DFT results

Q: What does r²SCAN-D4//ωB97X-D3(BJ) give for dissociative ionization of gas-phase PtBr2 by electron impact to give PtBr⁺ + Br + 2e⁻ (remark: not checked against measurements)?
A: The thermochemical threshold energy at 0 K is 12.80 eV.

Task: estimate the PBE0-D3(BJ)//ωB97X-D3(BJ) result for the gas-phase dissociative electron attachment e⁻ + GeH2Me → GeHMe⁻ + H (remark: not checked against measurements).
Answer: thermochemical threshold energy at 0 K 1.56 eV

Task: estimate the PBE0-D3(BJ)//ωB97X-D3(BJ) result for the gas-phase ion-pair formation e⁻ + AlHEt2 → AlHEt⁺ + C2H5⁻ + e⁻ (remark: not checked against measurements).
Answer: thermochemical threshold energy at 0 K 10.05 eV

Task: estimate the B2GP-PLYP-D3(BJ)//ωB97X-D3(BJ) result for dissociative ionization of gaseous CF by electron impact to form C⁺ + F + 2 e⁻ (remark: not checked against measurements).
Answer: thermochemical threshold energy at 0 K 16.91 eV